Computed values

When a single interstitial Pt atom in a-Al2O3 (q = 0, average of the lowest-energy sites of the cells) is calculated with r²SCAN (remark: this method missed its lab check; a learned potential made the glass), the dNN of Pt is 2.06 angstrom.
We ran GGA-PBEsol on Pt solute substituting for Rh at the edge dislocation with Burgers vector 1/2⟨110⟩ in Rh in #225 (b = 1/2⟨110⟩, line direction ⟨112⟩, slip plane (111), defect spacing of 9.3 Å along the line) and found that its nearest-neighbor distance of Pt at the dislocation core is 2.61 angstrom, its q_Löwdin(Pt) at the dislocation core is 0.26 e, its core-centre distance of the minimum-energy site is 4.4 angstrom and its ΔV/V (Voronoi) of its most favorable site in the clean core is 7.6 %.